First-principles data

Q: What does r2SCAN molecular dynamics give for the recoil ejection of H2O from the surface of GaN(0001) terminated by OH on 75 % and H₂O on 25 % of the top-layer Ga atoms (kick along the outward normal to the group H2O as a whole, which has 1 O-Ga bond to the surface and whose O lies 0.52 Å below the highest atom, 1.05 nm² cell at 0 K, one trajectory after a recoil of 2.574 eV) (remark: may be off, as the trajectory didn't conserve energy well)?
A: The m(H₂O) within the atomic spheres at t = 10.3 fs is 0.00 μ_B, the m(H₂O) within the atomic spheres at t = 23.8 fs is 0.00 μ_B, the m(H₂O) within the atomic spheres at t = 38.8 fs is 0.00 μ_B, the m(H₂O) within the atomic spheres at t = 56.8 fs is 0.00 μ_B and the m(H₂O) within the atomic spheres at t = 76.3 fs is 0.00 μ_B.

Q: What does r2SCAN molecular dynamics give for the recoil ejection of H2O from the surface of rearranged form of amorphous HfO2 with F, then modified (added HF: 1.7 per nm²) (kick along the outward normal to the group H2O as a whole, which has 1 O-Hf bond to the surface and whose O lies 0.58 Å below the highest atom, 1.19 nm² cell at 0 K, one trajectory after a recoil of 1.717 eV) (remark: may be off, as the trajectory didn't conserve energy well; a learned potential made the glass)?
A: The m(H₂O) within the atomic spheres at t = 13.3 fs is 0.00 μ_B, the m(H₂O) within the atomic spheres at t = 28.3 fs is 0.00 μ_B, the m(H₂O) within the atomic spheres at t = 47.8 fs is 0.00 μ_B and the m(H₂O) within the atomic spheres at t = 71.8 fs is 0.00 μ_B.